amorphous LaAlO3, reaction Al-O + H2O → Al-OH + H-O of one molecule with one Al-O bond, at one 1.75 Å bond picked as typical, with the attacked Al bonded to 4 O, and the leaving O to 2 Al and 2 La at angles of 85°, 121° and 126° to the bond by PBE0-D3(BJ) on r2SCAN+rVV10 geometries (remark: barely checked against measurements; a learned potential made the glass; other bonds change too; probably about 0.2 eV too low, to judge by coupled cluster on molecules; the search is unsure in glasses with a metal) -> ETS (vs. free gas + empty glass) 1.12 eV
Ge(100)-(2×1):H (one H on each dimer atom) with 1.6 H per nm² replaced by Br, reaction H(surface) + 1/2 Br2(g) → Br(surface) + 1/2 H2(g), 1.28 nm² cell by HSE06//r2SCAN+rVV10 (remark: r2SCAN+rVV10 missed its lab check on metals) -> average ΔE of reaction over the coverage range from zero to the present coverage -1.24 eV
amorphous oxide with a metal composition of In:Ga:Zn = 3:2:1, Ga atom (bonded to 4 O at 1.82 to 1.90 Å), defect-free, quenched sample 8 by LAK on r2SCAN geometries (remark: such values missed their lab check; a learned potential made the glass) -> C_Q (e²qQ/h) of ⁷¹Ga 21.3 MHz
baddeleyite (zirconium oxide), substitutional Tc on the Zr site, charge -3, spin 1, about C1 symmetry, nucleus: O with 3 Zr at 2.06 to 2.14 Å, 3.06 Å from the atom with the most spin by DFT-HSE06 (remark: this charge is never the stable one; the ground state is unsure) -> p-orbital spin population in the atom's PAW sphere 0.004 electrons
(2×2)-O_hcp/Ru(0001) at θ_O = 0.25, C atom (bonded to H and 2 C, and to Ru of the surface; one of 2 alike) of intact adsorbed Pt(MeCp)Me3, coverage 0.99 per nm² by r2SCAN on r2SCAN+rVV10 geometries (remark: partly dissociated, with a bond stretched by over 18%) -> C Bader charge (ground state) -0.11 e, Bader atomic charge q(C) in the core-hole final state, hole charge counted -1.19 e, adsorbate's uptake of Bader electrons in response to core ionisation (overstates the charge transfer) 0.85, highest minus lowest initial-state C 1s core-level shift (CLS) among like atoms 0.10 eV
(2×1)-reconstructed Si(100) surface with each dimer atom capped by a single I, etch step (*Si)2(*SiI)SiI + HF(g) → (*Si)2(*SiI)SiF + HI(g) (HF replacing I), 1.18 nm² cell by HSE06-D3(BJ)//r2SCAN+rVV10 (remark: includes the strain of a crowded layer; its k-points omit Γ, so the gap may be too wide) -> lowest unoccupied eigenvalue of the reacted slab, referenced to the vacuum level, with no gas-phase products present -4.08 eV
amorphous InGaO_x (In/Ga = 2/1), In atom (with a share of the trapped electrons; neighbours O at 2.11, 2.14, 2.29, 2.37 and 2.38 Å; nearest metal In at 2.89 Å; 1.94 Å from the defect) at an O vacancy (charge 0; the missing O was bonded to 3 In; nearest metals In at 1.6 Å, In at 1.9 Å, In at 2.3 Å, In at 3.3 Å and In at 3.5 Å) by LAK on r2SCAN geometries (remark: such values missed their lab check, which had only other elements; a learned potential made the glass) -> ¹¹⁵In quadrupole coupling C_Q (eQV_zz/h) 288 MHz, ηQ 0.67
fluorinated (0001)-oriented alpha-phase Al2O3, fluorine areal density 10.2×10¹⁴ cm⁻², ligand transfer F* + SiCl2(CH3)2 → Cl* + SiFCl(CH3)2, which hands Cl to a top Al atom (originally bonded to 2 O and 2 F), 1.37 nm² cell by r2SCAN+rVV10 (remark: this method missed its lab check on barriers; a more strongly bound state lies off this path; the starting site has a lower form) -> maximum energy climb along the path through desorption, from any state to a later one 0.53 eV
rhombohedral (R3m) InGaZnO4 in which 4% of the Zn is replaced by Ti ([Ti] = 4.9×10²⁰ cm⁻³), crystal with Ga and Zn in separate layers, periodic array of neutral dopants, at the undoped r2SCAN lattice, no spin-orbit coupling by DFT-r2SCAN (remark: not checked against measurements) -> Fermi energy measured from the bottom of the conduction band in the dopant-free host with as many added electrons and a uniform neutralizing background 1.140 eV
amorphous Al2O3 film on amorphous InGaZnO4, O atom (bonded to 2 Al at 1.69 to 1.82 Å and 1 Ga at 1.84 Å; 3.2 Å from the defect's centre; 0.1 Å into the amorphous Al2O3 from the interface) at an O vacancy with added F (charge +1; 0.7 Å into the amorphous Al2O3 from the interface) in a stack by r2SCAN ΔSCF on HSE06 geometries (remark: atoms' shifts narrowly missed their lab check; one small model of the interface; includes a wider rearrangement of the stack) -> O 1s BE shift (reference: mean peak position inside the amorphous Al2O3, defect absent) 0.12 eV
oxygen vacancy close to the interface between SiO2 and the polar faces of 4H-SiC (model 3), 1.9 Å into the amorphous SiO2 from interface 1, the Si face, (0001), of 4H-SiC against SiO2, total charge 0, reaction: Si-Si + H2 → Si-H + H-Si by r2SCAN+rVV10 (remark: one path at one site in one model; not checked against measurements) -> ETS − E(site⁰) − E(H2, gas) 1.69 eV, final-state energy relative to the isolated neutral site and gas-phase H2 -0.91 eV
cyclo[C(CH2CH3)(SiI2)CHCHCHCH]* → cyclo[C(CH2CH3)(SiI)CHCHCHCH]* + I* on Co/Si-terminated CoSi2(110) by optB88-vdW//rev-vdW-DF2 (remark: not checked against measurements) -> reaction energy E_rxn, non-interacting separate adsorbates -0.37 eV
the reaction Ni(acac)2(g) + 3 SiH2I2(g) → NiSi(s) + 2 SiI3OC(CH3)(CHC(CH3)(O))(g) + 3 H2(g), acac: acetylacetonate by r2SCAN+rVV10//rev-vdW-DF2 (remark: this method missed its lab check, putting depositions too far uphill) -> electronic reaction energy ΔEr -2.36 eV, ΔG_rxn (200 °C, each gas at 1 bar) -2.55 eV, ΔG_rxn (300 °C, each gas at 1 bar) -2.58 eV, ΔG_rxn (400 °C, each gas at 1 bar) -2.61 eV
clean InAs(110), reaction AsH2C(CH3)3(g) → AsHC(CH3)3* + H* (dissociative adsorption; AsHC(CH3)3 goes to the In atom and H to the As atom) at two bonded surface atoms (bare In and bare As), 1.57 nm² cell by rev-vdW-DF2//r2SCAN+rVV10 (remark: not checked against measurements) -> energy of adsorption before reaction, with negative values for bound states -0.76 eV, ΔE_rxn from the separated reactants to the product -0.66 eV
wurtzite AlN in P63mc, Mg on Al's site next to Zr on Al's site, charge 0, atom: Zr with 5 N at 1.99 to 2.90 Å, part of the defect by HSE06 ΔSCF on r2SCAN geometries (remark: such values missed their lab check, which had only other elements) -> Zr 3d XPS chemical shift vs. Zr on the Al site (q = +1) -0.64 eV
gaseous PdCp2, name: bis(cyclopentadienyl)palladium by binary-encounter-Bethe (BEB) theory on Hartree-Fock orbitals with an ωB97M-V threshold (remark: not checked against measurements; a ground state's spin is unsure) -> total electron impact ionisation cross-section at 8 eV 0.539 Å², total electron impact ionisation cross-section at 10 eV 1.71 Å², total electron impact ionisation cross-section at 12 eV 3.24 Å², total electron impact ionisation cross-section at 15 eV 5.62 Å², total electron impact ionisation cross-section at 20 eV 10.9 Å², total electron impact ionisation cross-section at 30 eV 18.9 Å²
Mo(110)-(2×1)-O surface, 0.5 ML O in threefold hollows, band of the rock of CH3 bonded to Si (the highest in wavenumber of 3 such; 3 modes per cell) at the reacting site after the step SiMe3(NMe2) → SiMe3* + NMe2*, 1.1 nm² cell by r2SCAN+rVV10 (remark: not checked against measurements; the product may have lower forms) -> per-cell infrared absorption intensity for light polarized normal to the surface 64 km/mol
amorphous GeSe2, reaction Ge-Se + H2S → Ge-SH + H-Se of one molecule with one Ge-Se bond, at one 2.39 Å bond picked as typical, with the attacked Ge bonded to 4 Se, and the leaving Se to 1 Se and 1 Ge at an angle of 102° to the bond by rev-vdW-DF2 on r2SCAN+rVV10 geometries (remark: not checked against measurements; a learned potential made the glass; includes a lasting rearrangement of the glass) -> energy of the molecular precursor state relative to the gas-phase molecule plus the empty glass 0.59 eV
Al(dmap)(CH3) adsorbed on Al-terminated θ-CuAl2(001) precovered with 3.3 dmap per nm², 1.83 nm² cell, dmap: 1-dimethylamino-2-propoxide by rev-vdW-DF2 -> length of the Al–C bond in the adsorbed state 1.99 Å, maximum C-C bond length within the adsorbate 1.54 Å, length of the Al–O bond in the adsorbed state 1.79 Å, length of the C–O bond in the adsorbed state 1.41 Å, length of the Al–N bond in the adsorbed state 2.10 Å, maximum C-N bond length within the adsorbate 1.49 Å
amorphous In-Ga-Zn oxide (In:Ga:Zn = 1:4:1), Ga atom (neighbours O at 1.93, 1.98, 2.00, 2.08 and 2.18 Å; H at 1.63 Å; nearest metal In at 3.12 Å; 1.63 Å from the defect) at interstitial H (charge -1; as H on metal; nearest metals Ga at 1.6 Å, Ga at 1.6 Å, Ga at 2.5 Å, Ga at 3.1 Å and Ga at 3.3 Å) by DFT-r2SCAN (remark: not checked against measurements; a learned potential made the glass; usually not the lowest form at this charge; includes a lasting rearrangement of the glass; without the cell's charged background, about 0.2 eV higher per unit of positive charge; with the core hole its sign may differ) -> Ga 1s binding energy shift without final-state effects, relative to the Ga average in the defect-free film 0.06 eV, initial-state Ga 1s core-level binding energy shift relative to the same atom in the defect-free structure 0.18 eV
ordered In0.25Al0.75P in P-43m, substitutional B on the Al site, an ordered alloy, with the pure elements as reservoirs by rev-vdW-DF2 with HSE06 band edges (remark: not checked against measurements) -> formation energy for EF in the middle of the band gap 1.86 eV, equilibrium charge state for a mid-gap Fermi level 0.00 e
low-cristobalite SiO2(101) (single-silanol coverage: 4.9 nm⁻²), band of the bend of OH bonded to Si (mixed with the Si-O stretch of OH bonded to Si; motion of the slab's own bonds; 2 modes per cell) at the reacting site before the step O-HfI3* + H → O-HfI2* + HI (earlier: HfI4 binds at O-H and loses I as HI), 1.6 nm² cell by rev-vdW-DF2 (remark: not checked against measurements; less sure, as it couples to atoms that were held) -> per-cell infrared absorption intensity for light polarized normal to the surface 77 km/mol
reaction SiH(SiH3)2-SiH3 + HF (Si-Si cleavage, aqueous, Si cluster model), 4 further explicit waters, etchant at 1 mol/L, associative path by ωB97M-V/SMD//B3LYP-D4 (remark: this method missed its lab check) -> G_rel of the reactant complex (RC) at 25 °C, with the infinitely separated reactants set to zero 30.6 kJ/mol, ΔG_TS1 vs. isolated reactants (Si–F bond making plus 2 H transfers, T = 25 °C) 84.2 kJ/mol, ΔG of the adduct intermediate with respect to the separate reactants at 25 °C 80.9 kJ/mol, ΔG(separated reactants → TS2) at 25 °C (H transfer with Si–Si bond breaking) 119.4 kJ/mol, free energy of the product complex with respect to the isolated reactants at 25 °C -40.3 kJ/mol
single In atom adsorbed at the B step edge (triangular microfacet) of Ag(111) by r2SCAN+rVV10 -> energy change for attachment to the step from the lower terrace, relative to the terrace site -0.582 eV
the reaction RuCl2(CO)3* → RuCl2(CO)2* + CO* on Ru/Si-terminated CsCl-type RuSi(110) precovered with 16.5 Ru per nm², 0.97 nm² cell by RPBE//rev-vdW-DF2 (remark: the program warned about an electronic state; an adsorbed state may be short-lived; it may split as it lands; the surface itself rearranges) -> barrier height from the adsorbed reactant to the transition state 0.38 eV
B on Si's site with added H near the interface of pseudomorphic Si0.75Ge0.25 on Si(001), 7.6 Å into the Si0.75Ge0.25 from interface 1 by DFT-r2SCAN (remark: one site in one model; shallow levels aren't counted) -> defect charge q stable over the whole Si0.75Ge0.25 bandgap 0.00 e
a free-standing (001) film of 6 cation layers cut from polar orthorhombic (Pca21) ZrO2, polar axis c, 1×2 cell, with 2 × (OH⁻ added on the positive face and H⁺ added on the negative face), doped with 2 Gd for Zr and 1 O vacancy per 53 Å² cell, dopants in the middle layers by one-shot HSE06 on r2SCAN+rVV10 orbitals and geometries (remark: not checked against measurements; the doped film is only metastable; sensitive to the arrangement of H; the k-mesh can miss a band edge; 4f levels left out) -> ionization energy at the positive polar face 7.31 eV, IP on the negative side of the polarization 7.80 eV, EA (positive polar face) 2.13 eV, EA of the negatively polarized surface 2.62 eV, calculated energy band gap (counting any surface states) 5.2 eV
interstitial O near the interface of monoclinic ZrO2(001) on amorphous SiO2, 4.1 Å into the amorphous SiO2 from interface 1, bonded to 2 Si at charge 0, bonded to 2 Si at charge -2 by HISS (remark: one site in one model; a metastable level in HSE06; includes a wider rearrangement of the stack; the defect moves or rebonds away from this site; not converged with the cell's size; its depth differs with its charge; the same calculation in HSE06 missed its lab check) -> defect level (-1/-2) measured from the valence band edge of monoclinic ZrO2 2.70 eV
In2O3 in the amorphous phase, O atom (bonded to 4 In; 3.82 Å from the defect) at interstitial H (charge -1; as a hydroxyl; nearest metals In at 2.6 Å, In at 2.7 Å, In at 2.7 Å, In at 2.7 Å and In at 2.9 Å) by LAK on r2SCAN geometries (remark: such values missed their lab check; a learned potential made the glass; it may ionize in a larger cell; metals trap two of the electrons, and in HSE06 such forms are almost never as stable as charge +1) -> C_Q(¹⁷O) -0.89 MHz
hexagonal La2O3 in P-3m1, Co on La's site, net spin 4 μB at charge 0 and 3 μB at charge -1 by HISS (remark: such values missed their lab check) -> E_rel (q = 0, from the q = -1 geometry) 1.41 eV, SHR in charge state 0, from the geometry of charge state -1 30, effective vibrational quantum ħΩ at charge 0 along the generalized coordinate Q between charge states 0 and -1 44 meV, E_rel (q = -1, from the q = 0 geometry) 1.38 eV, SHR in charge state -1, from the geometry of charge state 0 33, effective vibrational quantum ħΩ at charge -1 along the generalized coordinate Q between charge states 0 and -1 39 meV
monoclinic hafnium dioxide in P21/c, pair made of substitutional La on the Hf site and substitutional Ta on the Hf site, in its lowest form at each charge by DFT-HSE06 (remark: the supercell may bias an open shell's anisotropy; not checked against measurements) -> algebraically smallest eigenvalue of Pij, the elastic dipole tensor, in the +1 charge state with EF at the valence-band edge (positive if the crystal expands) 7.2 eV, intermediate principal value of the elastic dipole tensor (positive = expansive) for charge state +1, Fermi level at the VBM 17.3 eV, P1 in the +1 charge state for EF = Ev (elastic dipole principal values ordered P1 ≥ P2 ≥ P3, positive for dilatation of the crystal) 22.9 eV
β-Si3N4(10-10) with 4.5 NH2 and 4.5 NH per nm², after adsorbing 6.0 HF per nm², removal of one surface atom as SiF4(g), 1.32 nm² cell by HSE06//r2SCAN+rVV10 (remark: not checked against measurements; an upper bound) -> removal energy of the most easily removed site found, with surface species providing any ligands 2.85 eV